DFT results

MVS predicts that monoclinic PbSnCaSrTe4 (P2/m) (+3% uniaxial strain along [010], other dimensions held) has a computed electronic band gap of 1.86 eV.
PBEsol predicts that tetragonal ordered Hf1.5Ti1.5Ru2Ir (P4/mmm) has a computed electronic band gap of 0.00 eV.
TASK predicts that monoclinic C4H3Cl2NS (P21/c) (at 1.5 GPa) has a computed electronic band gap of 3.67 eV.
HSE06 gives tetragonal PdMoWV (P4mm) (P4mm order with 29% unlike pairs) a computed electronic band gap of 0.00 eV.
SCAN predicts that monoclinic ordered Ba0.25Sr0.25Ca0.5ZnGe (C2/m) (on the lattice of BaSrCa2Zn4Sn4) has a computed electronic band gap of 0.00 eV.
LDA+SOC gives InF3 (Pm-3m) a computed electronic band gap of 3.60 eV. Experiment gives InF3 (R-3c) a band gap of 8.2 eV.
SOGGA predicts that trigonal ordered Sn0.375Ge0.3125Si0.3125 (P3m1) (+1% biaxial strain in the (0001) plane) has a computed electronic band gap of 0.00 eV.
HISS gives hexagonal NiPdFe (P-6m2) a computed electronic band gap of 0.00 eV.
SCAN+rVV10 predicts that rhombohedral C4H6N4O4 (R-3) (at 4 GPa) has a computed electronic band gap of 2.84 eV.
PBE0@PBE predicts that trigonal B2Se3 (P3121) has a computed electronic band gap of 3.23 eV.
HSE06@PBE gives thortveitite-type In2Si2O7 (+2% uniaxial strain along [001], other dimensions held) a computed electronic band gap of 4.53 eV.
PBEsol predicts that monoclinic Ti2WCr3C6 (C2/m) (-1.5% uniaxial strain along [010]) has a computed electronic band gap of 0.00 eV.